Computed values

## GaB5P6 (space group P3m1), O_P (site 2 of 6), x_O = 16.7%
DFT (PBEsol) results
density of states within about 0.4 eV of the Fermi level: 0.133 states/eV per atom

## BiRhF6 (space group R-3), Co_Rh, sublattice concentration 1/4
HSE06 hybrid DFT results
remark: doubtful
calculated widest gap near the Fermi level: 1.377 eV

## MnHgTe2 (space group R-3m)
DFT (PBEsol) results
lowest optical phonon at the zone centre (negative if imaginary): 36.40 cm⁻¹

## Mg3SSe2 (space group Cc), Te_S, sublattice concentration 1/6
SCAN results
remark: doubtful: it includes the strain energy of another functional's geometry
substitution energy: 1.57 eV

## Al4AsSb3 (space group P3m1)
DFT-LDA results
remark: doubtful: the gap is so narrow that the bands may be inverted
mean electron effective mass: 0.09 electron masses

## L12 NbIr3, Fe_Nb, sublattice concentration 1/8
HSE06 hybrid DFT results
substitution energy: 2.17 eV

## MgZr3N (space group Cmcm), Mo_Zr (15-fold site), sublattice concentration 1/18
DFT (PBEsol) results
density of states within about 0.4 eV of the Fermi level: 0.658 states/eV per atom

## strontium tungstate (space group C2/c), Cd_W, sublattice concentration 1/4
DFT (PBEsol) results
net spin moment of the cell: 4 μB
largest spin moment on one atom: 0.712 μB

## Ti2Ir6B (space group P4/mmm)
r2SCAN+rVV10 results
density of states within about 0.4 eV of the Fermi level: 0.354 states/eV per atom

## CoRuAg3Cu3 (space group P2/m)
HSE12 results
density of states within about 0.4 eV of the Fermi level: 0.278 states/eV per atom
spin polarisation near the Fermi level: -5.93 %
largest spin moment on one atom: 2.308 μB

## LaY3In2 (space group Pmc21), (110) facet, 14.0 Å thick film
r2SCAN meta-GGA results
remark: doubtful: it includes the strain energy of another functional's geometry
surface energy: 1.06 J/m²

## MgY2Ga2 (space group P4/mbm)
vdW-DF3-opt2 results
calculated band gap: 0.00 eV